Simulation summary

Calculations on an F atom (in F4W; bonded to W, and to Zr of the surface; F-W 1.99 Å, F-surface Zr 2.26 Å) of the adsorbed product of the step WF5* → WF4* + F* (earlier: WF6 dissociates at its bond to F) on bare m-ZrO$_2$($\bar{1}$11) surface (surface coverage 0.75 nm⁻²) with r2SCAN+rVV10 (remark: the product may have lower forms) yield a height h above the top non-H atom of the adsorbate-free slab of 1.4 Å. Calculations on an F atom (in F2S; bonded to S; F-S 1.63 Å) of reacted SF4 (split into F2S (on Ni) and 2 × F (on Si)) on NiSi(010) (clean surface, Pnma indexing, b = shortest axis) (surface coverage 0.89 nm⁻²) with r2SCAN+rVV10 (remark: the thin slab distorts; the surface is metastable, as it has a lower form; other products may be lower) yield a height h above the top non-H atom of the adsorbate-free slab of 3.1 Å. Calculations on an F atom (in F3S; bonded to S; F-S 1.73 Å; one of 2 alike) of reacted SF4 (split into CH3F3S (with CH3 from the slab, with no bond to the surface) and F (on Si)) on α-cristobalite SiO$_2$(101) surface with 2.4 OSi(CH3)3 and 2.4 OH groups per nm² (surface coverage 0.61 nm⁻²) with r2SCAN+rVV10 (remark: one of several forms of this termination; other products may be lower) yield a height h above the top non-H atom of the adsorbate-free slab of 0.5 Å. Calculations on a Zr atom (in C9H17N2Zr; bonded to 2 N and 5 C, and to 2 F of the surface) of reacted ZrCp(NMe2)3 (split into C9H17FN2Zr (with F from the slab, on F) and C2H6N (on Si)) on (2×1)-reconstructed Si(100) surface with each dimer atom capped by one F (surface coverage 0.85 nm⁻²) with r2SCAN+rVV10 (remark: other products may be lower) yield a height h above the top non-H atom of the adsorbate-free slab of 2.2 Å.